formula  symmetry  case  functional  remark  H − H(R32) [meV atom⁻¹]
Ti5Si  No. 189  P = 5 GPa  LAK  doubtful: it includes the strain energy of another functional's geometry  53.03